1. ordered BaO4I1.5Br0.5 (space group C2, no. 5): r2SCAN hole eff. mass (directional harmonic avg.) 1.392 mₑ, maximum zone-centre phonon frequency ω_max of the modelled cell 736.6 cm-1